Computed values

Formula, Space group, Case, Method, Remark, Result, experiment
Ag2BPd6, #225, -, HSE, -, computed band gap 0.0 eV, -
Co2GaNb2Sb, #122, -, PBEsol+DMFT, -, max. long-lived d moment (PM state) 0.052 μ_B; maximum instantaneous local moment of a d shell 1.731 μ_B, -
Au2CdGeS4, #31, +1.6% biaxial strain in the (100) plane, GLLB-SC, -, computed direct band gap 2.357 eV, -
ClCsF2, #194, -, BLYP, -, elastic modulus C33 20.13 GPa; elastic modulus C44 0.33 GPa; isotropic Poisson ratio (VRH) 0.445, -
B4NbV2, #71, on the lattice of Zr2NbB4, MS-B86bl, -, density of states within about 0.2 eV of the Fermi energy 0.516 states/eV per atom, -
Cu3AsS4, Pc, -, LDA, doubtful: it includes the strain energy of another functional's geometry, formation energy -0.3 eV/atom, "Cu3AsS4 (phase not stated): formation enthalpy -172.2 kJ/mol (298 K, EMF)"
CCl2Lu2, #166, at 1 GPa, r2SCAN+D3(BJ), doubtful, harmonic mean of the directional hole effective masses 0.957 m₀, -
C14H24N2NiO15P4, #15, at 0.5 GPa, rVV10, -, total magnetic moment per atom 0.0 μB per atom, -
Mo2NbS3SeTe2, #8, -, OFR2, -, density of states within about 0.2 eV of the Fermi energy 0.338 states/eV per atom, -
PtSSe3Zr, #8, -, r2SCAN+D3(BJ), -, onset of the high-absorption region (α ≥ 10/μm) 1.355 eV; reflectance (589 nm) 39.69 %; refractive index n (λ = 589 nm) 3.465; imaginary refractive index (589 nm) 1.745; refractive index n (λ = 193 nm) 1.706; imaginary refractive index (193 nm) 1.831, -
rocksalt CdO, -, -, HSE, -, computed direct band gap 2.167 eV, smallest direct gap 2.3 eV (rock salt)
HfZrS2Se2, P1, -, N12, doubtful: it includes the strain energy of another functional's geometry, energy per atom referenced to the Cm atomic arrangement 0.059 meV/atom, -